Simulation summary

dysprosium oxide Dy$_2$O$_3$ (space group Ia$\bar{3}$), Li atom occupying a Dy lattice site (Li$_{\mathrm{Dy}}$), substitutional site 8a, coordination number 6 with O ligands, mean bond length at the site 2.28 Å
functional: r²SCAN
remark: this charge state isn't settled
Bader charge on Li for defect charge state q = +2: 0.90 e
Bader charge on Li for defect charge state q = +1: 0.90 e
Bader charge on Li for defect charge state q = -2: 0.93 e

hexagonal La$_2$O$_3$, Li atom occupying a La lattice site (Li$_{\mathrm{La}}$)
functional: r²SCAN
remark: this charge state isn't settled
Bader charge on Li for defect charge state q = +1: 0.90 e

ordered Sc$_{0.125}$Al$_{0.875}$N (space group Cm), Li atom occupying a Sc lattice site (Li$_{\mathrm{Sc}}$), ordered alloy
functional: r²SCAN
Bader charge on Li for defect charge state q = +3: 0.86 e
Bader charge on Li for defect charge state q = 0: 0.87 e
Bader charge on Li for defect charge state q = -2: 0.87 e

ordered Ga$_{0.75}$Al$_{0.25}$P (space group P$\bar{4}$3m), Li atom occupying an Al lattice site (Li$_{\mathrm{Al}}$), ordered alloy
functional: r²SCAN
remark: this charge state isn't settled
Bader charge on Li for defect charge state q = 0: 0.86 e